the reaction CH3OH* → CH2OH* + H* on Hf/N-terminated HfN(100) by rev-vdW-DF2 (remark: this method missed its lab check) => activation barrier from the adsorbed reactant 1.43 eV, energy of the transition state relative to the gas-phase reactant 0.53 eV
O loss from adsorbed MoOBr to give MoBr* and O* on β-Mo$_{2}$N(001) with Mo/N termination by r²SCAN+rVV10//rev-vdW-DF2 (remark: the same calculation in rev-vdW-DF2 missed its lab check) => activation barrier from the adsorbed reactant 1.74 eV
the reaction Zr(CH3)2Cp2* → Zr(CH2)(CH3)Cp2* + H* on Al-terminated D023-ZrAl3(110) by r²SCAN+rVV10//rev-vdW-DF2 (remark: the same calculation in rev-vdW-DF2 missed its lab check; the barrier may be too low, as DFT didn't follow the whole path) => activation barrier from the adsorbed reactant 1.06 eV, energy of the transition state relative to the gas-phase reactant 0.20 eV
H loss from NH$_{3}$* to give NH$_{2}$* and H* on the Si-terminated (10-12) facet of TaSi$_{2}$ already carrying 7.9 N adatoms per nm², cell cross-section 1.53 nm^2 by optB88-vdW//rev-vdW-DF2 (remark: the same calculation in rev-vdW-DF2 missed its lab check on clean surfaces' barriers; the surface itself rearranges; the barrier may be too high, as the path starts above the reactants' lowest state; the layer rearranges into a higher form than its reference, and a lower one may exist; the search may have missed a lower arrangement of the layer; may include a further rebuilding of the surface) => activation barrier from the adsorbed reactant 1.40 eV, reverse activation barrier from the separately adsorbed products 2.41 eV
the reaction SiCl2N(C(CH3)(NCH(CH3)2))(CH(CH3)2)* → SiClN(C(CH3)(NCH(CH3)2))(CH(CH3)2)* + Cl* on Ni/Si-terminated NiSi(010) (axes b < a < c) by rev-vdW-DF2 (remark: this method missed its lab check) => activation barrier from the adsorbed reactant 0.19 eV
splitting of surface-bound CH$_{3}$CH(CH$_{3}$)OH into surface-bound CH$_{3}$CH(CH$_{2}$)OH and H on the ruthenium (0001) surface already carrying 1.9 cyclopentadienyl ligands per square nanometer, cell cross-section 1.59 nm^2 by r²SCAN+rVV10//rev-vdW-DF2 (remark: the same calculation in rev-vdW-DF2 missed its lab check on clean surfaces' barriers) => activation barrier from the adsorbed reactant 0.65 eV
the reaction CHOH* → HCO* + H* on Al/Ru-terminated RuAl(110) by r²SCAN+rVV10//rev-vdW-DF2 (remark: the same calculation in rev-vdW-DF2 missed its lab check; the slab's lower magnetic state isn't used; further bonds break past the saddle) => activation barrier from the adsorbed reactant 0.83 eV
hfac (hexafluoroacetylacetonate) H-loss step Rh(hfac)(CO)$_{2}$* → Rh(CF$_{3}$C(O)CC(CF$_{3}$)O)(CO)$_{2}$* + H* on Rh(111) precovered with 15.9 Zn per nm², 1.57 nm² cell, hfac: hexafluoroacetylacetonate by optB88-vdW//rev-vdW-DF2 (remark: the same calculation in rev-vdW-DF2 missed its lab check on clean surfaces' barriers; the barrier may be too high, as the path starts above the reactants' lowest state) => activation barrier from the adsorbed reactant 2.71 eV, energy of the transition state relative to the gas-phase reactant 1.52 eV, energy of the transition state less that on the clean surface, both relative to the gas 3.44 eV
reaction chd* → cyclo[CH2CHCHCHCHCH]* + H* on Mo(110) precovered with 1.7 PhEt per nm², 1.75 nm² cell, PhEt: ethylbenzene, chd: 1,3-cyclohexadiene by rev-vdW-DF2 (remark: this method missed its lab check on clean surfaces' barriers; the layer rearranges into a higher form than its reference, and a lower one may exist; the search may have missed a lower arrangement of the layer) => activation barrier from the adsorbed reactant 0.30 eV
AlHCl2(ads) → AlCl2(ads) + H(ads) on Al-terminated NiAl(100) by optB88-vdW//rev-vdW-DF2 (remark: the same calculation in rev-vdW-DF2 missed its lab check) => activation barrier from the adsorbed reactant 0.40 eV, energy of the transition state relative to the gas-phase reactant -2.24 eV
elementary step Si$_{2}$Cl$_{6}$(ads) → SiCl$_{2}$SiCl$_{3}$(ads) + Cl(ads) on Ni-terminated δ-Ni$_{2}$Si(100) (cell axes b < a < c) at Ni precoverage of 22.9 nm⁻², cell cross-section 1.05 nm^2 by RPBE//rev-vdW-DF2 (remark: the saddle is mainly another motion than the bond's breaking; the reactant is unbound in this method, so this means little) => activation barrier from the adsorbed reactant 0.10 eV
the reaction SiH3N(C(CH3)(NCH(CH3)2))(CH(CH3)2)* → iPr-amd* + SiH3* on Co/Si-terminated CoSi2(110), iPr-amd: N,N'-diisopropylacetamidinate by r²SCAN+rVV10//rev-vdW-DF2 (remark: the same calculation in rev-vdW-DF2 missed its lab check; a lower, chelated state may have been missed; the path may rise further; it probably has a faster way to split; only an estimate, as no saddle converged) => activation barrier from the adsorbed reactant 0.01 eV
C54-TiSi$_{2}$(111) surface step Si$_{3}$H$_{8}$(a) → SiH$_{3}$SiHSiH$_{3}$(a) + H(a) (Si-terminated, 3.7 N(CH$_{3}$)$_{2}$/nm² preadsorbed), cell cross-section 1.36 nm^2 by rev-vdW-DF2 (remark: this method missed its lab check on clean surfaces' barriers; an adsorbed state may be short-lived; it may split as it lands; the layer rearranges into a higher form than its reference, and a lower one may exist) => activation barrier from the adsorbed reactant 0.58 eV
reaction Al(N(CH3)2)I2* → Al(N(CH3)2)I* + I* on Al/Cu-terminated θ-CuAl2(101) by optB88-vdW//rev-vdW-DF2 (remark: the same calculation in rev-vdW-DF2 missed its lab check) => activation barrier from the adsorbed reactant 0.18 eV, energy of the transition state relative to the gas-phase reactant -2.20 eV
the reaction cyclo[CH2CHCHCHCHCH]* → C6H6* + H* on Pt(111) by RPBE//rev-vdW-DF2 => activation barrier from the adsorbed reactant 0.82 eV
the reaction AlH3(N(CH3)3)* → AlH2(N(CH3)3)* + H* on Al/Co-terminated CoAl(110) precovered with 6.6 Cl per nm², 0.91 nm² cell by optB88-vdW//rev-vdW-DF2 (remark: the same calculation in rev-vdW-DF2 missed its lab check on clean surfaces' barriers; the layer rearranges into a higher form than its reference, and a lower one may exist) => activation barrier from the adsorbed reactant 0.19 eV, energy of the transition state relative to the gas-phase reactant -2.54 eV, energy of the transition state less that on the clean surface, both relative to the gas 0.69 eV